DFT results

| formula | case | functional | remark | average bond angle at the anions bridging octahedra [degrees] | maximum deviation from 90° of the angles between lattice vectors [degrees] |
|---|---|---|---|---|---|
| perovskite CaTiO3:Y,Al (2 Y_Ca + 2 Al_Ti per 8 f.u.) | space group P1, single quasi-random configuration, relaxed stress-free cell, referred to pseudocubic axes a ≤ b ≤ c | LDA | not checked against measurements; the perovskite cell's tilts and polarity may come from its cation order | 152.5 | 1.4 |
| Ca-doped SrHfO3 perovskite (4 Ca replacing Sr per 8 f.u.) | single SQS, zero stress, space group Pm, pseudocubic axes a ≤ b ≤ c | PBEsol | not checked against measurements; the perovskite cell's tilts and polarity may come from its cation order | 150.7 | 1.1 |